α-cristobalite SiO2 (101) with silanol number α_OH = 4.9 nm⁻² (single silanols), C atom (in C2H3Cl2HfO2; bonded to 3 H and C) of the adsorbed product of the step O-HfCl3* + AcOH → O-HfCl2(OAc)* + HCl (earlier: HfCl4 binds at O-H and loses Cl as HCl), coverage = 0.61/nm2; r2SCAN ΔSCF on r2SCAN+rVV10 geometries (remark: not checked against measurements; the product may have lower forms); C 1s core-level shift (CLS) from the line of C with bonds to 3 H and to C in gas-phase AcOH: -0.26 eV; initial-state contribution to the C 1s core-level shift relative to C bonded to 3 H and C in gas-phase AcOH: 0.54 eV; C 1s BE shift due to final-state effects (ref. C bound to 3 H and C in AcOH vapour): -0.80 eV
bare monoclinic-phase HfO2 (-111) substrate, C atom (in C3H5O2; bonded to 2 H and 2 C) of reacted EtCOOH (split into C3H5O2 (on Hf) and H (on O)), coverage = 0.76/nm2; PBEsol ΔSCF on r2SCAN+rVV10 geometries (remark: not checked against measurements; other products may be lower); core-level C 1s binding-energy shift (relative to C bonded to 2 H and 2 C in gaseous EtCOOH): -0.97 eV